{"compound": "Th(HSO4)2(SO4)", "space_group": "P-1", "method": "r2SCAN", "elastic tensor component C11 [GPa]": 105, "elastic tensor component C12 [GPa]": 39.5, "elastic tensor component C13 [GPa]": 42.8, "elastic tensor component C22 [GPa]": 56.6, "elastic tensor component C23 [GPa]": 26.2, "elastic tensor component C33 [GPa]": 66.0}
{"compound": "double perovskite barium yttrium ruthenate", "method": "r2SCAN", "elastic tensor component C11 [GPa]": 298, "elastic tensor component C12 [GPa]": 73.8, "elastic tensor component C44 [GPa]": 68.4}
{"compound": "NbFe2Ni8", "space_group": "C2/m", "method": "r2SCAN", "elastic tensor component C44 [GPa]": 126, "elastic tensor component C55 [GPa]": 56.8, "elastic tensor component C66 [GPa]": 125, "elastic tensor component C15 [GPa]": -20.4, "elastic tensor component C25 [GPa]": 2.3, "elastic tensor component C35 [GPa]": 18.9}
{"compound": "ScMg2Sn2", "space_group": "Cmcm", "method": "r2SCAN", "elastic tensor component C11 [GPa]": 104, "elastic tensor component C12 [GPa]": 34.4, "elastic tensor component C13 [GPa]": 44.4, "elastic tensor component C22 [GPa]": 94.6, "elastic tensor component C23 [GPa]": 33.4, "elastic tensor component C33 [GPa]": 103}
{"compound": "Nd2B8O15", "space_group": "P2/c", "method": "r2SCAN", "elastic tensor component C44 [GPa]": 96.5, "elastic tensor component C55 [GPa]": 149, "elastic tensor component C66 [GPa]": 148, "elastic tensor component C15 [GPa]": 7.7, "elastic tensor component C25 [GPa]": 16.6, "elastic tensor component C35 [GPa]": -11.0}
{"compound": "Bi2NiAlO6", "space_group": "R3", "method": "r²SCAN+U", "elastic tensor component C11 [GPa]": 264, "elastic tensor component C12 [GPa]": 127, "elastic tensor component C13 [GPa]": 67.6, "elastic tensor component C33 [GPa]": 174, "elastic tensor component C44 [GPa]": 67.2, "elastic tensor component C14 [GPa]": 5.9}
{"compound": "BaBe2Si2O7", "space_group": "Pnma", "method": "r2SCAN", "elastic tensor component C11 [GPa]": 203, "elastic tensor component C12 [GPa]": 56.7, "elastic tensor component C13 [GPa]": 47.7, "elastic tensor component C22 [GPa]": 163, "elastic tensor component C23 [GPa]": 35.2, "elastic tensor component C33 [GPa]": 199}
{"compound": "SrAu2Sn2", "space_group": "P2_1/m", "method": "r2SCAN", "elastic tensor component C44 [GPa]": 19.4, "elastic tensor component C55 [GPa]": 19.8, "elastic tensor component C66 [GPa]": 18.3, "elastic tensor component C15 [GPa]": 8.4, "elastic tensor component C25 [GPa]": -5.2, "elastic tensor component C35 [GPa]": 0.2}
{"compound": "BaAlSi5O2N7", "space_group": "P1", "method": "r2SCAN", "elastic tensor component C44 [GPa]": 80.6, "elastic tensor component C55 [GPa]": 94.8, "elastic tensor component C66 [GPa]": 93.0, "elastic tensor component C14 [GPa]": 10.1, "elastic tensor component C15 [GPa]": -4.2, "elastic tensor component C16 [GPa]": -2.7}
{"compound": "EuGa2", "space_group": "Imma", "method": "r2SCAN", "elastic tensor component C11 [GPa]": 96.0, "elastic tensor component C12 [GPa]": 29.5, "elastic tensor component C13 [GPa]": 44.7, "elastic tensor component C22 [GPa]": 89.9, "elastic tensor component C23 [GPa]": 41.0, "elastic tensor component C33 [GPa]": 82.4}
{"compound": "MoCrNiRu", "space_group": "Pmmm", "method": "r2SCAN", "elastic tensor component C11 [GPa]": 281, "elastic tensor component C12 [GPa]": 189, "elastic tensor component C13 [GPa]": 162, "elastic tensor component C22 [GPa]": 340, "elastic tensor component C23 [GPa]": 221, "elastic tensor component C33 [GPa]": 400}
{"compound": "In2(N2H6)F8·2H2O", "space_group": "P-1", "method": "r²SCAN+rVV10", "elastic tensor component C45 [GPa]": 2.5, "elastic tensor component C46 [GPa]": 1.1, "elastic tensor component C56 [GPa]": -2.8}
{"compound": "GeBr2", "space_group": "P21/c", "method": "r²SCAN+rVV10", "elastic tensor component C11 [GPa]": 19.4, "elastic tensor component C12 [GPa]": 8.9, "elastic tensor component C13 [GPa]": 8.4, "elastic tensor component C22 [GPa]": 25.0, "elastic tensor component C23 [GPa]": 7.1, "elastic tensor component C33 [GPa]": 33.6}
{"compound": "TaW4Mo3", "space_group": "Pmmm", "method": "r2SCAN", "elastic tensor component C44 [GPa]": 159, "elastic tensor component C55 [GPa]": 119, "elastic tensor component C66 [GPa]": 122}
{"compound": "WCrB", "space_group": "Pnma", "method": "r2SCAN", "elastic tensor component C11 [GPa]": 575, "elastic tensor component C12 [GPa]": 262, "elastic tensor component C13 [GPa]": 197, "elastic tensor component C22 [GPa]": 540, "elastic tensor component C23 [GPa]": 206, "elastic tensor component C33 [GPa]": 582}
{"compound": "Ta6MnRu", "space_group": "I4/mmm", "method": "r2SCAN", "elastic tensor component C11 [GPa]": 366, "elastic tensor component C12 [GPa]": 183, "elastic tensor component C13 [GPa]": 166, "elastic tensor component C33 [GPa]": 324, "elastic tensor component C44 [GPa]": 107, "elastic tensor component C66 [GPa]": 89.9}
{"compound": "V4AgGaC2", "space_group": "P-6m2", "method": "r2SCAN", "elastic tensor component C11 [GPa]": 345, "elastic tensor component C12 [GPa]": 87.9, "elastic tensor component C13 [GPa]": 104, "elastic tensor component C33 [GPa]": 301, "elastic tensor component C44 [GPa]": 71.5}
{"compound": "CaMgAgGa2", "space_group": "I-4m2", "method": "r2SCAN", "remark": "elastically unstable", "elastic tensor component C11 [GPa]": 42.2, "elastic tensor component C12 [GPa]": 74.7, "elastic tensor component C13 [GPa]": 47.6, "elastic tensor component C33 [GPa]": 97.0, "elastic tensor component C44 [GPa]": 37.0, "elastic tensor component C66 [GPa]": 38.4}
{"compound": "La2RhAu3Al4", "space_group": "P-4m2", "method": "r2SCAN", "elastic tensor component C11 [GPa]": 165, "elastic tensor component C12 [GPa]": 62.4, "elastic tensor component C13 [GPa]": 90.1, "elastic tensor component C33 [GPa]": 141, "elastic tensor component C44 [GPa]": 46.0, "elastic tensor component C66 [GPa]": 21.2}
{"compound": "Pd2Bi", "space_group": "I4/mmm", "method": "r2SCAN", "elastic tensor component C11 [GPa]": 131, "elastic tensor component C12 [GPa]": 115, "elastic tensor component C13 [GPa]": 108, "elastic tensor component C33 [GPa]": 202, "elastic tensor component C44 [GPa]": 19.2, "elastic tensor component C66 [GPa]": 48.5}
{"compound": "Cs2GaH3P4O14", "space_group": "P2_1/c", "method": "r2SCAN", "elastic tensor component C44 [GPa]": 20.7, "elastic tensor component C55 [GPa]": 21.0, "elastic tensor component C66 [GPa]": 12.9, "elastic tensor component C15 [GPa]": -0.8, "elastic tensor component C25 [GPa]": 8.4, "elastic tensor component C35 [GPa]": 5.4}
{"compound": "Ta2NbP", "space_group": "Cmcm", "method": "r2SCAN", "elastic tensor component C44 [GPa]": 101, "elastic tensor component C55 [GPa]": 140, "elastic tensor component C66 [GPa]": 93.4}
{"compound": "W2Ni8Pt", "space_group": "C2/m", "method": "r2SCAN", "elastic tensor component C11 [GPa]": 417, "elastic tensor component C12 [GPa]": 212, "elastic tensor component C13 [GPa]": 139, "elastic tensor component C22 [GPa]": 344, "elastic tensor component C23 [GPa]": 200, "elastic tensor component C33 [GPa]": 387}
{"compound": "Mo2O3F", "space_group": "Cmcm", "method": "r²SCAN+U", "elastic tensor component C44 [GPa]": 64.1, "elastic tensor component C55 [GPa]": 81.5, "elastic tensor component C66 [GPa]": 19.2}
{"compound": "MnPdAu4", "space_group": "C2/m", "method": "r2SCAN", "remark": "elastically unstable", "elastic tensor component C44 [GPa]": -12.4, "elastic tensor component C55 [GPa]": 54.4, "elastic tensor component C66 [GPa]": 44.7, "elastic tensor component C15 [GPa]": -3.3, "elastic tensor component C25 [GPa]": -0.2, "elastic tensor component C35 [GPa]": -6.2}
{"compound": "MnHf3Se6", "space_group": "R-3", "method": "r2SCAN", "elastic tensor component C11 [GPa]": 125, "elastic tensor component C12 [GPa]": 28.7, "elastic tensor component C13 [GPa]": 29.4, "elastic tensor component C33 [GPa]": 77.0, "elastic tensor component C44 [GPa]": 31.8, "elastic tensor component C14 [GPa]": 0.0}
{"compound": "AuTeI", "space_group": "P2_1/c", "method": "r²SCAN+rVV10", "elastic tensor component C44 [GPa]": 18.5, "elastic tensor component C55 [GPa]": 13.6, "elastic tensor component C66 [GPa]": 5.1, "elastic tensor component C15 [GPa]": -3.2, "elastic tensor component C25 [GPa]": 1.3, "elastic tensor component C35 [GPa]": -6.1}
{"compound": "Sc2NiSi", "space_group": "P2_1/m", "method": "r2SCAN", "elastic tensor component C44 [GPa]": 75.2, "elastic tensor component C55 [GPa]": 45.0, "elastic tensor component C66 [GPa]": 86.7, "elastic tensor component C15 [GPa]": 8.4, "elastic tensor component C25 [GPa]": -0.4, "elastic tensor component C35 [GPa]": -5.7}
{"compound": "Ta2Nb3W2", "space_group": "C2/m", "method": "r2SCAN", "elastic tensor component C46 [GPa]": -8.0}
{"compound": "Ca2LaTaO6", "space_group": "R-3", "method": "r2SCAN", "elastic tensor component C11 [GPa]": 250, "elastic tensor component C12 [GPa]": 115, "elastic tensor component C13 [GPa]": 74.5, "elastic tensor component C33 [GPa]": 199, "elastic tensor component C44 [GPa]": 59.3, "elastic tensor component C14 [GPa]": -7.5}
{"compound": "Na2Mn2S3", "space_group": "C2/c", "method": "r2SCAN", "elastic tensor component C44 [GPa]": 19.9, "elastic tensor component C55 [GPa]": 17.3, "elastic tensor component C66 [GPa]": 22.4, "elastic tensor component C15 [GPa]": -0.7, "elastic tensor component C25 [GPa]": -5.1, "elastic tensor component C35 [GPa]": 2.3}
{"compound": "Sn3SbSe6", "space_group": "P21/m", "method": "r²SCAN+rVV10", "elastic tensor component C46 [GPa]": 7.4}